Computed values

1. Li6SnWS8 (space group P-42m): PET-MAD-S 1.6 (machine-learned potential) C44 1.28 GPa
2. Sn4Ge7Si (space group P3m1), -0.8% biaxial strain in the (0001) plane: DFT (PBE) density of states within about 0.4 eV of the Fermi energy 0.135 states/eV per atom
3. tetragonal NiPtK₄H₄ (space group P4/mmm, tetragonal), -2% uniaxial strain along [110]: DFT (PBE) mean atomic volume 20.4 Å3/atom
4. HfMoN2 (space group P-3m1): DFT (PBE) mean atomic volume 11.0 Å3/atom